First-principles data

Q: What does r2SCAN+rVV10 give for the etch step (*Si)GeI3 + I2(g) → *SiI + GeI4(g) (I2 breaking the last Ge-Si back bond) on Si(111) capped by a monolayer of H, one on each topmost Si (1.15 nm^2 surface supercell) (remark: not checked against measurements; crowded by its periodic images)?
A: The adsorption energy before reaction (negative if bound) is -0.57 eV.

Task: estimate the HSE06-D3(BJ)//r2SCAN+rVV10 result for the etch step (*NH)2(*O)SiF + H(g) → (*NH)(*O)SiHF + *NH• (H• breaking the Si-N back bond, from the Si side; NH in place of two of the site's O neighbours) on α-cristobalite SiO2(101) with 4.9 Q3 silanols per nm² (1.63 nm^2 surface supercell) (remark: not checked against measurements).
Answer: adsorption energy before reaction (negative if bound) -0.04 eV